Simulation summary

| crystal | space group | case | method | average cell edge a reduced to the host unit cell [Å] |
|---|---|---|---|---|
| W | Im-3m | ordered alloy with bismuth at a site fraction x = 1/16 on the tungsten sublattice, neutral W15Bi supercell, space group Pm-3m | DFT-r2SCAN | 3.192 |